Computed values

Ti$_3$Br$_2$Cl$_4$ (P1)
functional: PET-OMat-S+D3(BJ) (machine-learned potential)
modulus of rigidity (Hill average): 19.73 GPa
E$_{Hill}$: 49.44 GPa
largest normal-mode wavenumber at the simulation cell's Brillouin-zone center: 375.2 cm-1
ΔE$_{mix}$ vs. R3m TiCl$_2$ and R3m TiBr$_2$: 2.453 meV per atom
isotropic Poisson ratio (VRH): 0.253

Pt$_3$Pd$_2$ (110) (I4/mmm), d$_{slab}$ = 5.8 Å
functional: rev-vdW-DF2
density of states within about 0.2 eV of the Fermi energy: 1.937 states/eV per atom

Ta$_2$CrMn$_3$ (R-3m)
functional: r²SCAN
remark: doubtful
lattice parameter a: 4.968 Å
unit-cell edge length c: 11.66 Å

Zr$_2$N$_2$O (100) (I4/mmm), d$_{slab}$ = 8.0 Å
functional: HISS
calculated minimum direct energy gap: 4.363 eV

Ni$_6$HfGe$_4$ (P-6m2), neutral vacant Ge site (6-fold site), 33-atom cell, chemical potentials of the pure elements
functional: HSE
remark: doubtful: it includes the strain energy of another functional's geometry
defect formation energy: 2.38 eV

KH$_2$N (P2$_1$2$_1$2), neutral native N interstitial, 32-atom supercell
functional: GGA-PBEsol
remark: doubtful: the result may have an error that comes from the set-up or the analysis
max. atomic spin moment m$_s$: 0.162 μ_B

MnRhAs (11-20) (P6$_3$mc), d$_{slab}$ = 4.0 Å
functional: r²SCAN
magnetization M: 1.46 Bohr magnetons per atom

PdNb$_2$Te$_6$, sheet
functional: GGA-PBEsol
work function: 4.64 eV